First-principles data

Compound & Space group & Case & Functional & Result \\
\hline
Li2CdSiTe4 & No. 82 & wavelength: 2090 & crystal optics for second-harmonic generation (r2SCAN's bands, shifted to HSE06's gap) & optical anisotropy Δn (2090 nm) 0.092; shortest phase-matching SHG output wavelength 732 nm \\
defect chalcopyrite CdAl2Te4 & I-4 & wavelength: 2090 & crystal optics for second-harmonic generation (r2SCAN+rVV10's bands, shifted to HSE06's gap) & optical anisotropy Δn (2090 nm) 0.008 \\